First-principles data

LAK on r2SCAN geometries predicts that an H atom (neighbours Zn at 1.78 Å (which has 3 O), In at 1.92 Å (5 O); nearest O at 2.59 and 2.71 Å) at an O vacancy holding one H (charge 0; as H on metal; the missing O was bonded to 1 In, 1 Ga and 2 Zn; nearest metals Ga at 2.0 Å, Zn at 2.2 Å, In at 2.3 Å, Zn at 2.4 Å and In at 3.5 Å) in amorphous-phase InGaZnO4 (remark: not checked against measurements; a learned potential made the glass; it may ionize in a larger cell; this form is never the stable one in HSE06) has a ¹H Fermi contact hyperfine coupling of 68.7 MHz, a ¹H HFCC (smallest-magnitude principal component) of 64.1 MHz, a principal ¹H hyperfine coupling constant of intermediate magnitude of 64.9 MHz and a principal value of A(¹H) with the largest magnitude of 77.2 MHz. LAK on r2SCAN geometries gives an H atom (neighbours Ga at 1.69 Å (which has 2 O), Zn at 1.83 Å (4 O); nearest O at 2.58 and 2.77 Å) at an O vacancy holding one H (charge 0; as H on metal; the missing O was bonded to 2 Ga and 1 Zn; nearest metals Zn at 1.7 Å, Ga at 2.1 Å, Ga at 2.5 Å, Ga at 3.0 Å and Ga at 3.2 Å) in amorphous Ga-Zn oxide (Ga:Zn = 2:1) (remark: not checked against measurements; a learned potential made the glass; it may ionize in a larger cell; this form is never the stable one in HSE06) a ¹H Fermi contact hyperfine coupling of 98 MHz, a ¹H HFCC (smallest-magnitude principal component) of 92.0 MHz, a principal ¹H hyperfine coupling constant of intermediate magnitude of 93.0 MHz and a principal value of A(¹H) with the largest magnitude of 109 MHz. r2SCAN predicts that an H that isn't a hydroxyl's at an O vacancy holding one H (charge 0; with one electron trapped on metals) in In-Ga-O in the amorphous phase (In:Ga at. ratio 3:1) (remark: not checked against measurements; a learned potential made the glass; such forms are almost never the stable ones; some sites may ionize in a larger cell) has a site-averaged isotropic hyperfine constant of ¹H (6 sites) of 32 MHz, a lowest of 6 site values of the isotropic ¹H hyperfine parameter of 2.0 MHz, an isotropic ¹H HFCC (max. of 6 sites) of 92 MHz and a spread (1 s.d.) of the isotropic hyperfine constant a_iso of ¹H among 6 sites of 32 MHz. LAK on r2SCAN geometries gives an H atom (neighbours Ga at 1.72 Å (which has 2 O), In at 2.07 Å (5 O), In at 2.34 Å (5 O); nearest O at 2.58 and 2.86 Å) at an O vacancy holding one H (charge 0; as H on metal; the missing O was bonded to 3 In; nearest metals Ga at 2.0 Å, In at 2.3 Å, In at 2.3 Å, In at 2.6 Å and In at 3.7 Å) in amorphous In-Ga-Zn oxide (In:Ga:Zn = 4:1:1) (remark: not checked against measurements; a learned potential made the glass; the structure isn't a minimum in HSE06; it may ionize in a larger cell; this form is never the stable one in HSE06) a ¹H Fermi contact hyperfine coupling of 89 MHz, a ¹H HFCC (smallest-magnitude principal component) of 83.0 MHz, a principal ¹H hyperfine coupling constant of intermediate magnitude of 85.0 MHz and a principal value of A(¹H) with the largest magnitude of 100 MHz.